First-principles data

According to PBE+D3(BJ), an isolated sheet of cadmium fluoride (parallel-stacked bilayer, F on top of F) has an ionisation energy of 8.8 eV.
According to PBE, an isolated sheet of molybdenum ditelluride has an ionisation energy of 4.9 eV.